When TiO₂ anatase ((001)-oriented film under +2% biaxial strain, space group I41/amd, axes of the ideal anatase cell with a ≤ b, single domain, 0 K, constant strain) is calculated with LDA (remark: the same calculation in r2SCAN+rVV10 missed its lab check), the through-thickness large-signal dielectric constant κ for a ±1 MV/cm field swing is 26.4, the out-of-plane induced polarization at 1 MV/cm is 2.25 μC/cm² and the energy stored per unit volume at a through-thickness field of 1 MV/cm is 1.13 J/cm³.

When NH₂/Si(100)-(2×1) with OH and H on opposite ends of each dimer and every OH on the same side of the row (molecular adsorption, coverage 0.85 nm⁻²) is calculated with r2SCAN+rVV10 (remark: a self-trapped state could be lower; the gap nearly closes, so it's sensitive to the cell and method; at best metastable, as a reacted form is lower in r2SCAN+rVV10; a bond of the surface opens), the d_min(N_ads-Si_surf) is 1.72 angstrom and the largest Δr(N–H) upon adsorption is -0.017 angstrom.

We ran r2SCAN+rVV10//rev-vdW-DF2 on the surface reaction AlClF* → AlCl* + F* on the Al-terminated γ-TiAl(110) surface (remark: this method puts whole depositions too far uphill; the slab's lower magnetic state isn't used) and found that its reaction energy relative to isolated adsorbed species, without coadsorbate interactions is 0.44 eV.

We ran HSE06//r2SCAN+rVV10 on a rearranged form of amorphous SiO2 with OH (1.45 nm² cell) (remark: one patch of a glass that a learned potential made) and found that its HOMO level of the slab's upper half relative to vacuum is -9.01 eV and its lowest unoccupied eigenvalue of the upper half of the slab, aligned to the vacuum level is -1.45 eV.

When the gas-phase reaction AlMe(NH2)2 → AlMe(NH2) + NH2 is calculated with PBE0-D3(BJ), the initial-state Al-N bond length for the ligand that is lost is 1.774 angstrom, the total Wiberg-Mayer bond order to the leaving ligand is 0.91, the inverse compliance constant of the breaking bond is 381 N/m, the QTAIM charge of the leaving ligand in the reactant is -0.82 e and the electronic dissociation energy to frozen fragments is 448 kJ mol⁻¹.

We ran r²SCAN on wurtzite GaN with Zn on 4.17% of the cation sites and Sn on 4.17% of the cation sites (stress-free, one quasi-random Ga44Zn2Sn2N48 cell, single domain) (remark: not checked against measurements) and found that its stiffness coefficient C11 is 349 GPa, its stiffness coefficient C12 is 130 GPa, its stiffness coefficient C13 is 95 GPa, its stiffness coefficient C33 is 384 GPa and its stiffness coefficient C44 is 93 GPa.

We ran HSE06 on r2SCAN+rVV10 geometries on polar orthorhombic (Pca21) HfO2 with Al on 6.25% of the cation sites and compensating vacancies on 1.56% of the O sites ((001) film at +2% biaxial strain, one quasi-random Hf30Al2O63 cell) (remark: not checked against measurements) and found that its theoretical Eg (counting any defect levels) is 5.28 eV.

We ran RPBE//rev-vdW-DF2 on the elementary step Al(CH₃)₂Cl* → Al(CH₃)Cl* + CH₃* on Al₃Sc(111) with mixed Al/Sc termination and found that its forward activation barrier from the adsorbed reactant is 0.58 eV and its transition-state level on the energy profile, with the gas-phase reactant as zero is -0.01 eV.

When the reaction C5H13O2Si* + H* → C3H8 + C2H6O2Si* at a full inhibitor layer of trimethoxy(propyl)silane (bound by Si(nPr)(OMe)3 + H* → SiC5H13O2* + CH4O; 1.6 per nm²) on a-Ta₂O₅ with a surface OH coverage of 4.7 per nm² (1.27 nm² supercell) is calculated with r2SCAN+rVV10 (remark: one patch of a glass that a learned potential made; the slab has a lower form), the dTS(H–C) of the bond formed in the reaction is 1.29 angstrom, the dTS(Si–C) of the bond cleaved in the reaction is 2.03 angstrom, the dTS(O–H) of the bond cleaved in the reaction is 1.43 angstrom and the lower limit on the imaginary-mode wavenumber at the TS is 1037 cm^-1.

We ran HSE06 on substitutional O on the N site next to substitutional P on the Si site in beta-silicon nitride (P6₃/m, #176) (global-minimum configuration found for each charge state) (remark: the pair may not be bound; not checked against measurements) and found that its relaxation volume ΔV_rel of the +2 charge state, Fermi energy at the valence band edge is -3.0 Å^3, its defect relaxation volume in charge state +2 at EF = E_CBM is 1.4 Å^3, its formation energy shift per percent of tensile biaxial (001) strain, q = +2, at EF = EV is 50 meV/%, its minimum ∂E_form/∂ε over orientations, uniaxial tension along [100] with lateral relaxation, charge state +2, Fermi level at Ev is 2 meV/% and its formation energy change per unit tensile strain under [100] uniaxial stress, highest value over orientations, q = +2, EF at the valence band maximum is 23 meV/%.

We ran ωB97M-V//PBE0-D3(BJ) on the gas-phase reaction W(NEtMe)6 + NH3 → W(NH2)(NEtMe)5 + HNEtMe (remark: not checked against measurements) and found that its reaction enthalpy ΔHr at T = 298 K is -3.9 kJ mol⁻¹, its ΔG_rxn at 298 K and 1 bar is -20 kJ mol⁻¹, its ΔG_rxn at 500 K and 1 bar is -30 kJ mol⁻¹ and its ΔG_rxn at 700 K and 1 bar is -40 kJ mol⁻¹.

We ran LC-ωPBE-D3(BJ)/SMD//B3LYP-D4 on the aqueous cleavage of the Si-N bond of Si(OH)2-NH in the ring Si(OH)2NH(SiH2NH)3 (a cluster model of silicon nitride) by water (3 further explicit waters, in pure water, associative path) (remark: this method missed its lab check) and found that its relative Gibbs energy of the pre-reactive complex (25 °C, separated reactants as zero) is 11.5 kJ mol⁻¹, its G_rel of the 1st TS (forming Si–O bond, 25 °C, zero at separated reactants) is 64.3 kJ mol⁻¹, its Gibbs free energy of the first intermediate (adduct) relative to the separated reactants at 25 °C is 60.3 kJ mol⁻¹, its free energy of the second transition state (3 hydrogen transfers) with respect to the isolated reactants at 25 °C is 82.5 kJ mol⁻¹, its second-intermediate free energy referenced to the free reactants (adduct, 25 °C) is 38.2 kJ mol⁻¹ and its ΔG‡ for Si-N bond cleavage via TS3 measured from the separated reactants at 25 °C is 43.2 kJ mol⁻¹.